Simulation summary

polar o-phase (Pca21) ZrO2 (001) film with 6 layers of metal ions and vacuum on both sides, polar c axis, 27 Å² surface cell with 4 H2O adsorbed per face and 1 H⁺ moved from the P+ face to the P− face
functional: HSE06 on r2SCAN+rVV10 geometries
remark: not checked against measurements; rough, as the bare film leaves this phase
E_ads(H2O) per cell vs. the bare slab (negative = favourable): -7.264 eV